Calculated properties

At the HSE06+D3(BJ) level, As incorporated on the S sublattice (As_S) (site 1 of 2) in Zr₄S₂Se₅Te in #156 (1/6 substitution) shows an average DOS within approximately ±0.4 eV of the Fermi level of 0.142 states/eV per atom.

According to r2SCAN, V₃MoN₄ in #187 has an average DOS within approximately ±0.4 eV of the Fermi level of 0.333 states/eV per atom and an alloy formation enthalpy from the P6̄m2 parent compounds MoN and VN of -28.39 meV per atom.

At the HSE06 level, Ta incorporated on the Nb sublattice (Ta_Nb) in TiNbAl₂ in #123 (1/8 substitution) shows an average DOS within approximately ±0.4 eV of the Fermi level of 0.435 states/eV per atom.

According to HSE06, Cd incorporated on the Au sublattice (Cd_Au) in Zr₂AuAg in #139 (1/8 substitution) has an average DOS within approximately ±0.4 eV of the Fermi level of 0.835 states/eV per atom.

At the HSE12s level, Ba₂GaSi₃ in #69 shows an average DOS within approximately ±0.4 eV of the Fermi level of 0.412 states/eV per atom.

According to rev-vdW-DF2, a neutral vacant Bi site (Va_Bi) in Pd₃Au₄Bi in #139 (32-atom host supercell) has an average DOS within approximately ±0.4 eV of the Fermi level of 0.553 states/eV per atom.

At the PBEsol level, B incorporated on the C sublattice (B_C) (site 1 of 3) in Ti₂W₂AlC₃ in #186 (16.7% B substitution) shows an average DOS within approximately ±0.4 eV of the Fermi level of 0.256 states/eV per atom.

At the r2SCAN level, Sn incorporated on the Al sublattice (Sn_Al) (site 2 of 4) in BaCa₃Al₈ in #8 (1/24 substitution) shows an average DOS within approximately ±0.4 eV of the Fermi level of 0.466 states/eV per atom.

According to HSE06, Ni substituting for Ir in Ru2IrCo in P-6m2 (12.5% Ni) (remark: doubtful: the cells may be in different spin or electronic states, so their differences needn't come from the stated change) has an average DOS within approximately ±0.4 eV of the Fermi level of 0.635 states/eV per atom, an electron spin polarization in an energy window around E_F of -8.19 %, a total magnetic moment per cell of 25.41 μ_B and a maximum atom-resolved spin moment of 2.368 μ_B.

At the r2SCAN+SOC level, Au incorporated on the Pd sublattice (Au_Pd) in LaPd in #62 (1/16 substitution) shows an average DOS within approximately ±0.4 eV of the Fermi level of 0.720 states/eV per atom.

At the HSE06 level, Cr incorporated on the vanadium sublattice (Cr_V) in TaNb₂VN₄ in #187 (1/4 substitution) shows an average DOS within approximately ±0.4 eV of the Fermi level of 0.105 states/eV per atom.

At the r2SCAN-L level, a neutral Hf vacancy (site 1 of 7) in Hf7TaC6N2 in Cm (48-atom cell) shows an average DOS within approximately ±0.4 eV of the Fermi level of 0.178 states/eV per atom.

At the PBEsol level, Ge incorporated on the In sublattice (Ge_In) in BaMgPt₂In in #119 (1/5 substitution) shows an average DOS within approximately ±0.4 eV of the Fermi level of 0.476 states/eV per atom.

According to r2SCAN, vanadium incorporated on the Co sublattice in L21 Co₂MnGa (1/16 substitution) (remark: doubtful) has an average DOS within approximately ±0.4 eV of the Fermi level of 0.804 states/eV per atom, an electron spin polarization in an energy window around E_F of -1.97 %, a total magnetic moment per cell of 32.79 μ_B and a maximum atom-resolved spin moment of 3.057 μ_B.

According to r2SCAN, V₁₂AuSi₃ in #47 has an average DOS within approximately ±0.4 eV of the Fermi level of 1.134 states/eV per atom.

According to PBEsol, Pt₃Al in #140 has an average DOS within approximately ±0.4 eV of the Fermi level of 0.517 states/eV per atom.

At the r2SCAN+SOC level, Ge substituting for Si in LiNi2Si in Fm-3m (1 in 8) shows an average DOS within approximately ±0.4 eV of the Fermi level of 0.543 states/eV per atom.

According to HSE06, Fe5CoNi4 in P4/mmm has an average DOS within approximately ±0.4 eV of the Fermi level of 0.539 states/eV per atom, an electron spin polarization in an energy window around E_F of -64.27 % and a maximum atom-resolved spin moment of 3.262 μ_B.

According to LDA, Hf5ZrVSb2 in Amm2 has an average DOS within approximately ±0.4 eV of the Fermi level of 0.789 states/eV per atom.

According to r2SCAN, a neutral In vacancy in Zr2Pd2Ag2InAl in P-4m2 (32-atom cell) has an average DOS within approximately ±0.4 eV of the Fermi level of 0.469 states/eV per atom.

At the r2SCAN+SOC level, Zr₂Ti₄NbN₇ in #166 shows an average DOS within approximately ±0.4 eV of the Fermi level of 0.394 states/eV per atom.

According to HSE06, CePtSi in #109 has an average DOS within approximately ±0.4 eV of the Fermi level of 0.916 states/eV per atom.

According to PBEsol, Pd incorporated on the Ag sublattice (Pd_Ag) (next to 4 Ag, 5 Co and 3 Cu) in Co₂Ag₂Cu₃ in #8 (1/10 substitution) has an average DOS within approximately ±0.4 eV of the Fermi level of 0.750 states/eV per atom, an electron spin polarization in an energy window around E_F of -57.27 %, a total magnetic moment per cell of 16.15 μ_B and a maximum atom-resolved spin moment of 1.673 μ_B.

At the PBEsol level, a neutral Mo-on-Al antisite (next to 7 Al, 3 Cu and 2 Mo) in TaMoCuAl8 in Cm (33-atom cell) shows an average DOS within approximately ±0.4 eV of the Fermi level of 0.351 states/eV per atom.

At the HSE06 level, Si incorporated on the Ga sublattice (Si_Ga) in Y₂GaTe in #15 (1/10 substitution) shows an average DOS within approximately ±0.4 eV of the Fermi level of 0.448 states/eV per atom.

At the r2SCAN+SOC level, Zn incorporated on the Ag sublattice (Zn_Ag) (4-fold site) in YAg₆Al₄ in #187 (1/18 substitution) shows an average DOS within approximately ±0.4 eV of the Fermi level of 0.291 states/eV per atom.

At the LDA level, Sc₄AsSbBi₂ in #10 shows an average DOS within approximately ±0.4 eV of the Fermi level of 0.252 states/eV per atom.

At the OFR2 level, a neutral Sr self-interstitial (Srᵢ) in Sr₂AuAl₇ in #99 (40-atom host supercell) shows an average DOS within approximately ±0.4 eV of the Fermi level of 0.301 states/eV per atom.

At the LDA level, neutral interstitial Li (Liᵢ) in MoTiTe₄ in #187 (24-atom host supercell) shows an average DOS within approximately ±0.4 eV of the Fermi level of 0.412 states/eV per atom.

According to revTPSS, As substituting for Ge in Cu5Ge in R32 (1 in 4) has an average DOS within approximately ±0.4 eV of the Fermi level of 0.299 states/eV per atom.

According to r2SCAN+rVV10, Fe incorporated on the vanadium sublattice (Fe_V) (site 3 of 3) in Ta₄V₃Rh in #123 (1/12 substitution) has an average DOS within approximately ±0.4 eV of the Fermi level of 0.958 states/eV per atom.

At the LDA level, Mg incorporated on the Sn sublattice (Mg_Sn) in PtCuZn₃Sn₂ in #194 (1/12 substitution) shows an average DOS within approximately ±0.4 eV of the Fermi level of 0.257 states/eV per atom.